Simulation summary

tetragonal LiOPuTe (P4/nmm) / r2SCAN / principal EFG component V_zz at the Li site -0.05 ×10²¹ V/m² / Li-site field-gradient asymmetry parameter 0.24 / unsigned quadrupole coupling constant (QCC) of Li 0.049 MHz / highest zero-field quadrupole resonance frequency of the Li nuclei 0.025 MHz / principal EFG component V_zz at the O site 1.06 ×10²¹ V/m² / O-site field-gradient asymmetry parameter 0.16
tetragonal CoGa2Ir2MnV2 (P-4m2) / r2SCAN / principal EFG component V_zz at the Ga site -1.31 ×10²¹ V/m² / Ga-site field-gradient asymmetry parameter 0.54 / unsigned quadrupole coupling constant (QCC) of Ga 5.40 MHz / highest zero-field quadrupole resonance frequency of the Ga nuclei 2.83 MHz
tetragonal Ca8In (I4/mmm) / r2SCAN / principal EFG component V_zz at the In site -7.13 ×10²¹ V/m² / In-site field-gradient asymmetry parameter 0.00 / unsigned quadrupole coupling constant (QCC) of In 133 MHz / highest zero-field quadrupole resonance frequency of the In nuclei 22.2 MHz
tetragonal CaCu2GaS4 (I-42m) / r2SCAN / principal EFG component V_zz at the S site -8.47 ×10²¹ V/m² / S-site field-gradient asymmetry parameter 0.05 / unsigned quadrupole coupling constant (QCC) of S 14.2 MHz / highest zero-field quadrupole resonance frequency of the S nuclei 7.11 MHz
Sc2ZrCuO (P4/mmm) / r2SCAN / principal EFG component V_zz at the O site 0.52 ×10²¹ V/m² / O-site field-gradient asymmetry parameter 0.00 / unsigned quadrupole coupling constant (QCC) of O 0.324 MHz / highest zero-field quadrupole resonance frequency of the O nuclei 0.097 MHz
Zn(H2PO4)2·2H2O (P21/c) / r2SCAN+rVV10 / principal EFG component V_zz at the Zn site -1.54 ×10²¹ V/m² / Zn-site field-gradient asymmetry parameter 0.41 / unsigned quadrupole coupling constant (QCC) of Zn 4.55 MHz / highest zero-field quadrupole resonance frequency of the Zn nuclei 1.32 MHz / principal EFG component V_zz at the P site 3.23 ×10²¹ V/m² / P-site field-gradient asymmetry parameter 0.92
trigonal BiCNY3 (P-3m1) / r2SCAN / principal EFG component V_zz at the C site 0.77 ×10²¹ V/m² / C-site field-gradient asymmetry parameter 0.00 / principal EFG component V_zz at the Bi site -84.2 ×10²¹ V/m² / Bi-site field-gradient asymmetry parameter 0.00 / unsigned quadrupole coupling constant (QCC) of Bi 860 MHz / highest zero-field quadrupole resonance frequency of the Bi nuclei 143 MHz
orthorhombic AgCdKSe2 (Cmme) / r2SCAN+rVV10 / principal EFG component V_zz at the K site -0.25 ×10²¹ V/m² / K-site field-gradient asymmetry parameter 0.40 / unsigned quadrupole coupling constant (QCC) of K 0.360 MHz / highest zero-field quadrupole resonance frequency of the K nuclei 0.185 MHz / principal EFG component V_zz at the Ag site -20.8 ×10²¹ V/m² / Ag-site field-gradient asymmetry parameter 0.33